Computed values

## Fr2FeS2 in Ibam
r²SCAN+rVV10 results
hole effective mass along a: 6.1 m_0
hole mass parallel to the c-axis: 19 m_0